| Crystal | Space group | Case | Method | Remark | Result |
|---|---|---|---|---|---|
| pristine (0001) facet of β-phase Si₃N₄ | - | C atom (in C8H12Pt; bonded to H and 2 C, and to N of the surface) of reacted Pt(MeCp)Me3 (split into C9H15Pt (on N and Si) and H (on N)), coverage 0.67 per nm² | HSE06 ΔSCF on r2SCAN+rVV10 geometries | not checked against measurements; the surface is metastable, as it has a lower form; other products may be lower | core-level C 1s binding-energy shift (relative to C bonded to H, 2 C and Pt in gaseous Pt(MeCp)Me3, C-C 1.43 Å, C-Pt 2.33 Å) 1.56 eV |
| Al₂O₃ (bulk) | R-3c | etch reaction 1/2 Al2O3(s) + 3 HCl(g) + en(g) → AlCl3(en)(g) + 1.5 H2O(g) (en = ethylenediamine) | RPBE//r2SCAN+rVV10 | only r2SCAN+rVV10 has a lab check's verdict | overall reaction energy per removed atom -0.93 eV |
| bare ZrO₂(001) (monoclinic, rearranged, 5.6 O replaced per nm², 2 F added per O removed) | - | reaction O(surface) + F2(g) → 2 F(surface) + 1/2 O2(g), 1.07 nm² cell | RPBE//r2SCAN+rVV10 | not checked against measurements | integral reaction energy at this coverage, averaged from zero coverage -4.77 eV |
| dissociation of adsorbed Si₃H₈ into SiH₃SiH₂SiH₂* and H* on Si-terminated CoSi₂(111) bearing 3.6 CO per nm² | - | 1.12 nm² cell | harmonic transition-state theory on rev-vdW-DF2 | this method missed its lab check on clean surfaces' barriers | log10 k_fwd (s⁻¹) at 200 °C 6.0; log10 k_fwd (s⁻¹) at 300 °C 7.0; log10 k_fwd (s⁻¹) at 400 °C 7.7; log10 k_b (s⁻¹ per site, unit coverages) at 300 °C 3.1; log10 of the reactive sticking coefficient at 300 °C, neglecting site blocking by the layer -5.8 |
| In-Ga-O in the amorphous phase (In:Ga at. ratio 1:5) | - | O atom (neighbours Ga at 1.86 Å (which has 4 O), Ga at 1.87 Å (4 O), Ga at 2.13 Å (5 O)), defect-free, quenched sample 3, 1 eV broadening, energy scale calibrated to ZnO's measured peak | r2SCAN with half a core hole | such values missed their lab check; a learned potential made the glass | E_onset (O K-edge, σ = 0.25 Mb) 532.46 eV; spectral centroid E_c of the oxygen K-edge absorption in the range 528 to 548 eV 539.17 eV; energy of the 1st of 4 peaks in the oxygen K-edge X-ray absorption spectrum 535.0 eV; energy position of oxygen K-edge XANES peak 2 of 4 536.8 eV; photon energy at the 3rd of 4 O K-edge absorption maxima 538.5 eV; photon energy of the 4th of 4 absorption maxima at the oxygen K edge 540.0 eV |
| Ga-Zn-O in the amorphous phase (Ga:Zn at. ratio 5:1) | - | O atom (neighbours Ga at 1.82 Å (which has 4 O), Ga at 1.85 Å (3 O), Ga at 1.86 Å (5 O); 2.46 Å from the defect) at an O vacancy holding one H (charge -1; as H on metal; the missing O was bonded to 3 Ga; nearest metals Ga at 1.5 Å, Ga at 1.5 Å, Ga at 1.8 Å, Ga at 3.3 Å and Ga at 3.5 Å) | r2SCAN ΔSCF | not checked against measurements; a learned potential made the glass; metals trap two of the electrons; without the cell's charged background, about 0.2 eV higher per unit of positive charge | O 1s core-level shift (CLS) from the mean O binding energy in the pristine film -0.09 eV |
| monoclinic hafnium(IV) oxide | - | nearest-neighbor C_O–Y_Hf pair, charge 0, spin 1/2, on the O site with 3 Hf at a mean 2.08 Å, about C1 symmetry, nucleus: Hf with 7 O at 2.05 to 2.22 Å, 3.09 Å from the atom with the most spin | DD-PBE0 on HSE06 geometries | - | net spin within the atom's Voronoi cell 0.007 electrons |
| clean Ni(111) | - | ordered monolayer of the carboxylic acid C13H10O2 (R-COOH → RCOO* + ½ H2, R = biphenyl-4-yl), 4.81 molecules per nm², 2 per cell | rev-vdW-DF2 | this kind of calculation missed its lab check | monolayer thickness (top atom of the uncoated surface to top atom of the molecules, excluding H) 11.2 Å |
| OH/H-terminated Si(100)-(2×1) (one of each per dimer, all OH on the same side of the dimer row) | - | band of the bend of OH bonded to Si (mixed with the Si-O stretch of OH bonded to Si; motion of the slab's own bonds; 4 modes per cell), 1.2 nm² cell | rev-vdW-DF2 | - | intensity-weighted mean harmonic frequency 897 cm⁻¹ |
| Si₄O₅N₂/Si(001) stack | - | O atom (bonded to 2 Si at 1.61 to 1.64 Å with an angle of 147°; 2.4 Å from the defect's centre; 0.6 Å into the amorphous Si4O5N2 from the interface) at a regular Si-Si bond with added F (charge 0; spin moment 1 μB; 0.9 Å into the Si from the interface) in a stack | r2SCAN ΔSCF on HSE06 geometries | atoms' shifts narrowly missed their lab check; one small model of the interface; the mean of any spin-split line; a bond of the stack has broken | O 1s XPS peak shift toward higher binding energy from the average position inside the amorphous Si₄O₅N₂ before the defect is introduced -0.83 eV |
| reaction Al(CH3CH(CH2)CH3)(Cp)* → Al(Cp)* + CH3CH(CH2)CH3* on Al/Cu-terminated θ-CuAl2(101) | - | - | RPBE//rev-vdW-DF2 | - | reaction barrier measured from the adsorbed reactant 0.56 eV |
| clean anatase TiO₂(101) | - | Ta atom (in C8H24N4Ta; bonded to 4 N, and to 3 O of the surface) of the adsorbed product of the step Ta(NMe2)5 → Ta(NMe2)4* + NMe2*, coverage 0.86 per nm² | HSE06 ΔSCF on r2SCAN+rVV10 geometries | its lab check passed, but had no case like this; its calibration, in a metal, may not carry over; the product may have lower forms; less sure for a transition metal in a compound | E_B(Ta 4f7/2) (adsorbate-free surface E_vac = 0, calibrated to one experimental line) 31.61 eV |
| In-Zn-O in the amorphous phase (In:Zn at. ratio 5:1) | - | In atom (bonded to 5 O at 2.09 to 2.39 Å), defect-free, quenched sample 3 | r2SCAN meta-GGA | such values missed their lab check, which had only other elements; a learned potential made the glass | nuclear quadrupole interaction constant C_Q(¹¹⁵In) -99 MHz; η (EFG) 0.66 |
| amorphous Ga-Zn oxide (Ga:Zn = 2:1) | - | O atom (bonded to 1 Ga and 2 Zn; 3.22 Å from the defect) at an O vacancy (charge +2; the missing O was bonded to 2 Ga and 1 Zn; nearest metals Zn at 2.2 Å, Ga at 2.7 Å, Ga at 3.3 Å, Ga at 3.5 Å and Zn at 3.5 Å) | HSE06 on r2SCAN geometries | such values missed their lab check; a learned potential made the glass | ¹⁷O quadrupolar coupling constant C_Q 5.86 MHz |
| additional iridium atom in the amorphous MgSiO₃ matrix | - | Fermi level at mid-gap | DD-PBE0 on r2SCAN geometries | not checked against measurements; a learned potential made the glass | stable charge state q 1 e |
| Rh growth on Rh(211) by thermal ALD with alternating Rh(cod)(acac) and N₂H₄ exposures | - | doses: 10 Pa for 2 s then 100 Pa for 10 s, with 5 s purges, acac: acetylacetonate, cod: 1,5-cyclooctadiene | a mean-field microkinetic model on RPBE//rev-vdW-DF2 (worse than guessing on published processes) | this model missed its lab check; every site acts as a step edge in the model; the precursor already loosens a ligand as it lands; the model has no sink for the precursor's carbon, so any that stays limits growth; no growth of Rh, with solid C favoured; that may be false, as this functional puts deposition too far uphill | net Rh atom uptake per ALD cycle at 100 °C 0.00 atoms/nm² |
| Si at a subsurface interstitial site of Al-terminated Al₃Ti(110) | - | 1.4 Si atoms/nm², most stable site up to 2.15 Å deep | rev-vdW-DF2 | metastable, as a structure with a displaced host atom lies over 1 eV lower | lowest of three vibrational eigenfrequencies with only the Si atom free to move 286 cm⁻¹; vibrational wavenumber of Si in the frozen host (intermediate mode of three) 321 cm⁻¹; highest of the three Si normal-mode frequencies in a rigid host 386 cm⁻¹ |
| wurtzite-type Al₀.₆₇Sc₀.₃₃N(0001) capacitor with Ru-terminated RuAl(001) electrodes at zero bias | - | 8 cation planes thick, ordered alloy with zigzag chains of the rarer cation, CsCl-type RuAl strained to fit the film, abrupt single-domain model, polarized from bottom to top, with one N moved from the film's outermost layer into the electrode at the top interface, one per 83 Å², neutral cell | r2SCAN+rVV10 | not checked against measurements; the electrode is strained by up to 5.5% | d(vacancy–nearest Sc) after relaxation 2.00 Å; d(vacancy–nearest Ru) after relaxation 2.30 Å; d(vacancy–nearest N) after relaxation 2.88 Å; d(vacancy–nearest Al) after relaxation 1.83 Å; post-relaxation distance between the moved N and the closest Ru 2.05 Å; post-relaxation distance between the moved N and the closest Al 1.86 Å |
| O_i point defect near the interface of a-HfO₂ on a-In₃GaZn₂O₈ | - | 5.1 Å into the amorphous HfO2 from interface 1, bonded to 3 Hf + 1 O at charge +2, bonded to 3 Hf at charge -2 | TASK | one site in one model; includes a wider rearrangement of the stack; the defect moves or rebonds away from this site; the same calculation in HSE06 missed its lab check | effective correlation energy U (negative for negative-U behavior), charge state -1 -0.35 eV |
| GaAs (F-43m) with Ca on 3.12% of the Ga sites (6.9×10²⁰ cm⁻³) | - | periodic array of neutral dopants, at the undoped r2SCAN lattice, no spin-orbit coupling | HSE06 on r2SCAN geometries | not checked against measurements | L-valley offset from the conduction band edge in the undoped material 0.411 eV; Δ(E_L − E_c) of the L conduction valley on doping 0.014 eV |
| In-Ga-O in the amorphous phase (In:Ga at. ratio 3:1) | - | O atom (bonded to 2 In and 2 Ga; 2.83 Å from the defect) at interstitial H (charge -1; as H on metal; nearest metals Ga at 1.7 Å, In at 2.3 Å, Ga at 2.9 Å, Ga at 3.2 Å and In at 3.3 Å) | r2SCAN meta-GGA | such values missed their lab check; a learned potential made the glass; usually not the lowest form at this charge | ¹⁷O quadrupolar coupling constant C_Q 4.06 MHz; η (EFG) 0.18 |
| Σ59 (553)[1-10] symmetric tilt grain boundary in fcc Cu | - | pulled along its normal at 0 K with the lateral lattice held, 50-site bicrystal 2.5 Å across at its narrowest with boundaries 12 Å apart | DFT (PBEsol) | not checked against measurements | Δσ_ideal/σ_ideal,bulk with the bulk reference loaded the same way in its primitive cell -22.7 % |
| Cr at the Σ13 (431)[-111] symmetric tilt grain boundary in bcc Mo | - | substituting for Mo 1.7 Å from the boundary plane, one solute atom per 1.01 nm² | r2SCAN meta-GGA | this method missed its lab check | ΔE_seg (bulk Mo substitutional reference, negative = exothermic segregation) -0.08 eV |
| adsorbate-free wurtzite-structure ZnO(101̄0) | - | ordered monolayer of the phosphonic acid C6H7O3P (R-PO(OH)2 → RPO3H* + H*, R = phenyl, H* on a surface anion) | BEEF-vdW on rev-vdW-DF2 geometries | this kind of calculation missed its lab check; at one density or more, protons moved, so the layer isn't quite the equation's product | packing density with the lowest energy per molecule among 2.39, 2.98 and 3.98 2.39 molecules/nm² |